DFT results

Hf1 O1 Se1, 2D sheet, +1% in-plane biaxial strain by PBE (remark: doubtful) → ionization potential 3.78 eV
ordered SnS0.5Se1.5, 2D sheet by PBEsol (remark: doubtful) → ionization potential 6.11 eV